SevenNet-0 (machine-learned potential) run on LaNdCrO4 [I4mm] finished: lowest zone-center optical phonon frequency (negative if imaginary) = 109.5 1/cm
HSE06@PBE run on ordered W0.25Mo0.75Te2 [Pmm2], +0.5% uniaxial strain along [100] finished: theoretical band gap = 1.10 eV
PBEsol run on SrHfBi2Sb2 [Aem2], -1.5% biaxial strain in the (100) plane finished: a-axis lattice constant = 18.92 Å, b = 6.104 Å, c lattice constant = 5.982 Å, mass density = 8.918 g/cc, mean nearest-neighbour distance = 3.029 Å, minimum distance from Sr to its nearest neighbors = 3.343 Å
PBE run on ordered PbZr0.5Ti0.5O3 [I4mm] finished: V/N = 14.6 Å³ per atom
HSE06+D3(BJ) run on Li2O [Fm-3m], +1.2% biaxial strain in the (110) plane finished: theoretical direct gap E_g,dir = 6.933 eV
PBE run on 9R-barium manganite [R-3m] (remark: not the ground state; doubtful: it includes the strain energy of another functional's geometry) finished: energy relative to the P63mc phase = 2.61 meV atom⁻¹
LDA run on CrNaK3Cl6 [R-3m] finished: mean density of states in a window of roughly ±0.4 eV centred on E_F = 0.227 states/eV per atom, spin polarization near the Fermi level = 100 %, largest atomic spin magnetic moment = 3.939 μ_B
PBE run on ordered Ge0.5Si0.5O2 [Cmmm], +1.5% biaxial strain in the (001) plane finished: E(ε) − E(0) = 4.397 meV atom⁻¹, mean in-plane stress σ_∥ (positive = tensile) = 5.045 GPa